## TaVO₅ (space group Pmm2), strained +1.5% in shear between [010] and [001]
MACE-MPA-0 (machine-learned potential) results
E(ε) − E(0): 0.523 meV per atom
stress in shear: 0.831 GPa

## BaSrHf2O6 (space group P4/mmm), +1.5% biaxial strain in the (001) plane
GGA-PBEsol results
remark: doubtful
E(ε) − E(0): 7.275 meV per atom

## 3R-CuRhO₂, +1.6% strain applied along the [11̄00] axis
GGA-PBEsol results
E(ε) − E(0): 1.201 meV per atom
uniaxial normal stress (compression negative): 2.343 GPa

## TaSi₃C₄ (space group P3m1), -0.8% strain applied along the [112̄0] axis
PET-OMat-S (machine-learned potential) results
E(ε) − E(0): 0.852 meV per atom
uniaxial normal stress (compression negative): -3.079 GPa